DFT results

scalar-relativistic CCSD(T) predicts that a two-atom system of uncharged Ge and Ru in free space (lowest state identified, spin-unrestricted SCF) (remark: unlike r2SCAN's) has a net number of unpaired spins (1.5 Å apart) of 0.00. LDA predicts that polar orthorhombic (Pca21) ZrO2 with La on 6.25% of the cation sites and Ta on 6.25% of the cation sites ((001) film at -2% biaxial strain, one quasi-random Zr28La2Ta2O64 cell) (remark: not checked against measurements) has a lattice constant a of 5.125 Å, a lattice constant b of 4.951 Å and a lattice constant c of 5.144 Å. rev-vdW-DF2 gives MoOCl4 adsorbed on Mo(110) with an Zn precoverage of 14.3 nm⁻² (in-plane cell area 1.12 nm²) (remark: this method missed its lab check on clean surfaces; an adsorbed state may be short-lived; it may split as it lands; it binds differently on the clean surface) a change in adsorption energy from the clean surface (positive if weaker) of 3.59 eV. r²SCAN+rVV10 predicts that Pbcn-phase Hf0.5Zr0.5O2 (zero pressure, one Hf16Zr16O64 SQS) has an effective coordination number of Hf of 5.8, a mean bond length of Hf of 2.082 Å, an effective coordination number of Zr of 5.8, a mean bond length of Zr of 2.095 Å, an effective coordination number of O of 2.9 and a mean bond length of O of 2.088 Å. transition-state theory on r²SCAN+rVV10 predicts that a single Mo adatom on W(110) with Ti in a quarter of its top layer (remark: not checked against measurements; the added element's arrangement is assumed) has a rate per path of hopping in the easiest direction (25 °C) of 7.2e-12 s⁻¹, a rate per path of hopping in the easiest direction (100 °C) of 4e-07 s⁻¹, a rate per path of hopping in the easiest direction (250 °C) of 0.11 s⁻¹ and a rate per path of hopping in the easiest direction (400 °C) of 110 s⁻¹. rev-vdW-DF2 predicts that NO adsorbed on Ir(111) with an O precoverage of 9.7 nm⁻² (in-plane cell area 1.03 nm²) (remark: the layer rearranges into a higher form than its reference, and a lower one may exist; the search may have missed a lower arrangement of the layer) has a shortest bond from adsorbate N to surface Ir of 1.78 Å and a N-O bond length within the adsorbate of 1.15 Å. ωB97M-V//r²SCAN+rVV10 predicts that 3-hexyne adsorbed on amorphous Si3N4 with 4.3 NH2 and 4.3 NH per nm² (coverage 0.86 per nm², reacted: 1 of its C on 1 N, 1 of its C on 1 Si, inserted into a surface bond, and in the surface 1 Si-N bond opened) (remark: not checked against measurements; one small patch, and a learned potential made the glass; the surface is metastable, as it has a lower form; other products may be lower) has a reactive adsorption energy from the gas (negative if exothermic) of -1.58 eV. r²SCAN-D4//ωB97X-D3(BJ) predicts that the gas-phase dissociative electron attachment e⁻ + GaCl3(SMe2) → GaCl2(SMe2)⁻ + Cl (remark: not checked against measurements) has a thermochemical threshold energy at 0 K of 2.02 eV. ωB97M-V//ωB97X-D3(BJ) predicts that gaseous PdOF⁻ (anion of: fluorooxopalladium) has a ground-state spin multiplicity of 3. rev-vdW-DF2 gives substitutional Hf at a site 2.2 Å below the Ta(110) surface (remark: this method missed its lab check on pure metals) a substitution energy (Hf taken from solid Hf, Ta returned to solid Ta) of 0.36 eV and a segregation energy (from the like site 4.6 Å deep, negative if this site is favored) of -0.01 eV. r²SCAN+rVV10 gives W on free-standing 1L h-BN with an H-passivated single-ring hexavacancy, one H on each of its 6 edge atoms (at the transition state for crossing the sheet) (remark: the top is a crossing of two electronic states) a distance from the sheet's mid-plane of 1.75 Å, a Bader charge of W of 0.31 e, a Hirshfeld moment of W of 3.81 μB, a net spin moment of 4 μB, a shortest W-H distance of 1.95 Å and a shortest W-B distance of 2.33 Å. CCSD(T)//ωB97X-D3(BJ) gives the gas-phase electron–BH2(CO) collision process yielding the BH(CO)⁺ fragment ion, a neutral H atom and 2 free electrons (remark: not checked against measurements) a thermochemical threshold energy at 0 K of 13.02 eV. r²SCAN+rVV10 predicts that a shorted capacitor of wurtzite Al0.75Sc0.25N (0001) between Zr-ended ZrN(111) electrodes (8 cation planes thick, ordered alloy with zigzag chains of the rarer cation, rock-salt ZrN strained to fit the film, abrupt single-domain model) (remark: not checked against measurements; a band edge is near the Fermi level in r2SCAN+rVV10, so carriers may spill into the film) has an out-of-plane zero-field polarization of the structure in the film's middle (counted from the layered hexagonal structure) of 121.7 μC/cm² and an electric displacement field in the film's middle of 125.0 μC/cm². LAK + defect scattering theory gives Nb(Sc) in Al3Sc (scandium trialuminide) (Pm-3m) (remark: not checked against measurements) a residual resistivity in the dilute limit of 6.76 μΩ cm per at.%. B2GP-PLYP-D3(BJ)//ωB97X-D3(BJ) gives gaseous (SiF3)2O (name: hexafluorodisiloxane) (remark: not checked against measurements; the ion is at best metastable) an anion vertical detachment energy of 2.79 eV. RPBE//r²SCAN+rVV10 predicts that the reaction Ga* + F* + SiH4(g) → GaH* + SiH3F(g) at a top Ga atom (originally bonded to 3 F and 2 O) on fluorinated β-Ga2O3(010), with 11.6 F per nm² (1.37 nm² cell) (remark: not checked against measurements; a state may be metastable; the surface is metastable, as it has a lower form) has a reaction energy of the ligand's uptake of -0.82 eV.